gold ruthenium molybdenum oxide (Au2RuMoO6) [P3, No. 143]; r2SCAN; formation enthalpy: -1.15 eV/atom